Computed values

Within r²SCAN, Ge migration by the interstitial mechanism in Ta4N5 (I4/m) is found to have a Bader charge on Ge at the saddle point of 1.30 e, a transition-state germanium magnetic moment of 0 μB, a transition-state relaxation volume of 16.7 Å3 and a minimum Ge-N distance at the transition state of 1.99 Å.

A surface Ge atom (bonded to H and 2 Ge, and to C of the adsorbate; 1.5 Å below the adsorbate-free surface's top heavy atom) beside reacted C2H4 (inserted into a surface Ge-Ge bond) on Ge(100)-(2×1) with one OH and one H coadsorbed on each dimer in a non-alternating arrangement along the row (coverage = 0.78/nm2) was studied in r²SCAN on r²SCAN+rVV10 geometries (remark: other products may be lower), where its Bader atomic charge q(Ge) in the electronic ground state equals 0.66 e and its q_Bader(Ge) with the core hole (hole charge included) equals 0.41 e.

Within r²SCAN, an extra Ge atom in amorphous ZrO2 (charge +4, mean over cells' lowest sites) (remark: a learned potential made the glass) is found to have a Bader charge of Ge of 2.48 e and a net spin magnetization of 0.0 μB.

Within r²SCAN, the germanium–hafnium complex (Ge(Y)–Hf(Y)) in C-type O3Y2 (charge -2, on the Y site with 6 O at 2.28 Å and the Y site with 6 O at 2.25 to 2.33 Å, atom: Ge with 2 O at 2.00 to 2.04 Å, part of the defect) is found to have a ground-state q_Bader(Ge) of 0.18 e.

Within r²SCAN, interstitial Ge in amorphous Ru70Ta30 (geometry-optimized from the largest cavities, site average) (remark: a learned potential made the glass) is found to have an electrons lost by Ge at its resting site (Bader analysis) of -0.21 e, a volume assigned to germanium at rest by Bader partitioning of the charge density of 14.1 Å3, a magnetic moment of Ge at its equilibrium site of 0 μB and a nearest-neighbour distance from Ge at its equilibrium position of 2.43 Å.

Within r²SCAN, As on Ge's site next to Sb on Ge's site in rutile GeO2 (P42/mnm) (charge 0) is found to have a Bader effective charge of an individual Ge atom at a distance of 4.4 Å from the defect center of 2.59 e.

Within r²SCAN, Ge migration by the vacancy mechanism in TaB2 (P6/mmm) (on Ta's site, paired with a vacancy of Ta) is found to have a Bader charge on Ge at the saddle point of 0.47 e, a transition-state germanium magnetic moment of 0 μB, a transition-state relaxation volume of 5.0 Å3, a minimum Ge-B distance at the transition state of 2.17 Å and a minimum Ge-Ta distance at the transition state of 2.46 Å.

Within r²SCAN, the calcium–germanium complex (Ca(Ga)–Ge(Ga)) in wurtzite GaN (P6_3mc) (charge 0, atom: Ge with 4 N at 1.83 to 1.91 Å, part of the defect) is found to have a ground-state q_Bader(Ge) of 2.02 e.

Within r²SCAN on r²SCAN+rVV10 geometries, a Ge atom (bonded to 2 Si of the surface) of reacted GeCl4 (split into Ge (on Si) and 4 × Cl (on Ti)) on clean (001)-oriented C54 TiSi2 surface (coverage = 0.64/nm2) (remark: the thin slab distorts; the surface is metastable, as it has a lower form; other products may be lower) is found to have a Bader atomic charge q(Ge) in the electronic ground state of 0.35 e, a q_Bader(Ge) with the core hole (hole charge included) of -0.03 e and an adsorbate's uptake of Bader electrons in response to core ionisation (overstates the charge transfer) of 1.36.

Ge on Ta's site in amorphous TaB2 (mean over sites) was studied in r²SCAN (remark: a learned potential made the glass), where its Bader charge of Ge equals 0.39 e, its Bader volume of Ge equals 13.1 Å3, its magnetic moment of the germanium atom, m(Ge) equals 0 μB and its d_min(Ge–X), X = any neighbouring atom equals 2.12 Å.

Within r²SCAN, the germanium–yttrium complex (Ge(Al)–Y(Al)) in wurtzite AlN (charge +1, atom: Ge with 4 N at 1.84 to 1.89 Å, part of the defect) is found to have a ground-state q_Bader(Ge) of 2.03 e.